Experimentally, CaC2 (I4/mmm) has a density of 2.11 g/cm³. DFT-r2SCAN gives tetragonal CaC2 (No. 139) a density of 2.23 g/cm³, an energy above competing phases of 94 meV/atom and a cohesive energy of 5.91 eV/atom.

AMSET (on r2SCAN's bands) gives orthorhombic SiS2 (No. 33) (wavelength: 248, thickness: 2000, diameter: 50, bias: 3, gap: HSE06, bands: semilocal) a mobility of electrons in the photodiode of 22.5 cm²/(V s) and a mobility of holes in the photodiode of 13.7 cm²/(V s).

DFT-r2SCAN gives monoclinic Gd2GeO5 (No. 14) a bulk modulus of 114 GPa.

r2SCAN+rVV10 predicts that tetragonal Ga2SnTe4 (No. 97) has a volume of 30.8 Å³/atom.

derived from displacements and Berry phases for the dielectric response (r2SCAN) predicts that CaFe2O4-type BaGd2O4 has a mean frequency of the polar vibrations of 191 cm⁻¹.

r2SCAN+rVV10 gives tetragonal ordered Mg0.25Hg0.25Cd0.5S (No. 121) a lattice thermal conductivity in its best direction at 300 K by the Boltzmann equation in r2SCAN of 2.10 W/(m K).

DFT-r2SCAN predicts that tetragonal Ba2TaO4 (No. 139) has a bulk modulus of 124 GPa.

DFT-r2SCAN predicts that Mg7Be5Si6O24 (P1) has a volume of 10.7 Å³/atom.

DFT-r2SCAN predicts that Mg4B6O13 (I-43m) (temperature: 300) has a share of the heat-carrying phonons' scattering that is by four-phonon collisions at 300 K by the Boltzmann equation in r2SCAN of 3.1 % and a free path beyond which half of the heat is carried at 300 K by the Boltzmann equation in r2SCAN of 80.6 nm.

DFT-r2SCAN gives trigonal MnTe2 (No. 164) a calculated band gap of 0.00 eV.

r2SCAN+rVV10 gives trigonal Sr2LaY2Se4I2 (No. 156) an energy of formation of -2.07 eV/atom.

r2SCAN+U predicts that CdZnNi2Pt2O8 (C2221) has a shear modulus of 49 GPa and a Young's modulus of 134 GPa.

r2SCAN+rVV10 gives rhombohedral (H3O)NO3 (No. 148) a calculated band gap of 4.10 eV.

DFT-HSE06 predicts that rhombohedral CaYPS (No. 160) has a calculated least direct gap of 1.94 eV.

DFT-r2SCAN predicts that monoclinic Sc2Ga3HO6F (No. 10) (temperature: 300) has a lattice thermal conductivity in its best direction at 300 K by the Boltzmann equation in r2SCAN of 20.33 W/(m K), a mean lattice thermal conductivity with one isotope of each element at 300 K by the Boltzmann equation in r2SCAN of 10.68 W/(m K), a share of the heat-carrying phonons' scattering that is by four-phonon collisions at 300 K by the Boltzmann equation in r2SCAN of 8.0 %, a free path beyond which half of the heat is carried at 300 K by the Boltzmann equation in r2SCAN of 76.4 nm, a lattice thermal conductivity along a at 300 K by the Boltzmann equation in r2SCAN of 7.83 W/(m K) and a lattice thermal conductivity along b at 300 K by the Boltzmann equation in r2SCAN of 20.33 W/(m K).

DFT-r2SCAN gives the (301) surface of Sc7Ti2TaN10 (P2/m) a surface energy of 1.40 J/m2.

r2SCAN+rVV10 predicts that tetragonal Pt5AgP (001) (No. 123) has a work function of 5.54 eV.

DFT-HSE06 predicts that monoclinic BiScO4 (No. 13) has a volume of 12.5 Å³/atom.

Boltzmann equation in the hybrid HSE06 predicts that CaCuPt2O6 (C2/m) (remark: without scattering by spins) has a ratio of the best direction's lattice thermal conductivity to the worst's at 300 K by the Boltzmann equation in HSE06 of 3.94, a lattice thermal conductivity in its worst direction at 300 K by the Boltzmann equation in HSE06 of 5.45 W/(m K) and a mean lattice thermal conductivity in HSE06 at 300 K of 15.9 W/(m K).

DFT-r2SCAN gives Ti3N5 (P4/nmm) a bulk modulus of 188 GPa.

DFT-r2SCAN predicts that cubic Li4RuBe12Al12 (No. 217) has a density of 2.63 g/cm³, an energy above competing phases of 169 meV/atom, a cohesive energy of 3.47 eV/atom and a states at Fermi level of 0.27 per eV per atom.

G0W0 from r2SCAN (with r2SCAN's spin-orbit coupling added) gives trigonal Cs3Li2ScCl2F6 (No. 164) a calculated least direct gap by G0W0 with spin-orbit coupling of 8.74 eV and a calculated excess of the least direct gap over the band gap by G0W0 with spin-orbit coupling of 0.00 eV.

DFT-r2SCAN gives trigonal ordered Ba2GaTa0.125Nb0.875O6 (No. 156) an energy of formation of -2.94 eV/atom.

DFT-r2SCAN predicts that orthorhombic HfCoAl2 (010) (No. 63) (without spin polarization) has a surface energy of 2.14 J/m2.